Simulation summary

BaZnCl₄ (No. 60)
functional: HSE06
computed band gap: 6.25 eV

La6As2P3Se (C2/m)
functional: r²SCAN+rVV10
interband ε2 (0.5 eV): 0.53
interband ε2 (0.75 eV): 0.21
interband ε2 (1 eV): 0.20
interband ε2 (1.25 eV): 1.2
interband ε2 (1.5 eV): 4.0
interband ε2 (2 eV): 6.9

CsScPuBr₆ (No. 149)
functional: r²SCAN+U
site moments (Sc): 0.26 μB
site moments (Pu): 5.31 μB

Na₂LiCuBr₅ (No. 36)
functional: r²SCAN+U+rVV10
nearest neighbours (Cu–Br): 2.44 Å
nearest neighbours (Li–Br): 2.46 Å
nearest neighbours (Na–Br): 2.92 Å

Y2ScCu3 (P4/mmm)
functional: r²SCAN
interband ε2 (3 eV): 6.7
interband ε2 (5 eV): 7.9

LaCu2Si2 (I4/mmm)
functional: r²SCAN
electrons per atom (filled shells, La 5d): 2.4
band centre from the Fermi level (filled shells, La 5d): -2.84 eV
electrons per atom (filled shells, La 4f): 0.2
band centre from the Fermi level (filled shells, La 4f): -2.08 eV
electrons per atom (filled shells, Cu 3d): 9.7
band centre from the Fermi level (filled shells, Cu 3d): -3.56 eV

TlWH₂Cl₈ (No. 2)
functional: r²SCAN+U+rVV10
mean Bader charge (Tl): 0.83 e
mean Bader charge (W): 2.38 e
mean Bader charge (H): 0.37 e
mean Bader charge (Cl): -0.50 e

Cs3NaMn2Cl9 (P-3m1)
functional: r²SCAN+U+rVV10
field gradient Vzz (Na): -0.16 ×10²¹ V/m²
field gradient's asymmetry (Na): 0.00
quadrupole coupling size (Na): 0.410 MHz
highest NQR line (Na): 0.205 MHz
field gradient Vzz (Mn): 0.62 ×10²¹ V/m²
field gradient's asymmetry (Mn): 0.00